With r²SCAN, we obtain for an O atom (bonded to 2 In and 2 Ga; 3.98 Å from the defect) at interstitial H (charge +1; as a hydroxyl; nearest metals Ga at 2.3 Å, In at 2.5 Å, In at 2.8 Å, In at 3.1 Å and Zn at 3.2 Å) in non-crystalline InGaZnO4 formed by cooling at 3 kelvin per picosecond (remark: not checked against measurements; a learned potential made the glass; without the cell's charged background, about 0.2 eV higher per unit of positive charge; with the core hole its sign may differ) an initial-state O 1s core-level shift (CLS) from the mean O binding energy in the defect-free film of 0.20 eV and an O 1s BE shift (initial state only, same atom, defective minus pristine) of 0.44 eV.